{"formula": "SrGe (strontium monogermanide)", "sg": "Pnma, orthorhombic", "xc": "DFT-r2SCAN", "Drude plasma frequency [eV]": 2.15, "rms electron group velocity at E_F [×10⁵ m/s]": 4.74, "ρ_0λ product [×10⁻¹⁶ Ω m²]": 52.8, "lowest free-carrier plasma energy [eV]": 1.66, "maximum plasma energy ħω_p [eV]": 2.54, "resistivity × MFP along the best axis [×10⁻¹⁶ Ω m²]": 39.0}
{"formula": "Pd8AsS2", "sg": "C2/m, monoclinic", "xc": "DFT-r2SCAN", "magnitude of the S quadrupole coupling constant [MHz]": 3.08, "highest S NQR frequency [MHz]": 1.75}